Computed values

DFT (PBEsol) predicts that rhombohedral Li₈ZrO₆ in R3̄ has a computed Eg (direct) of 5.084 eV.
HSE06 hybrid DFT gives orthorhombic Zr₂SnGeO₈ in Cmm2 a computed Eg (direct) of 4.276 eV.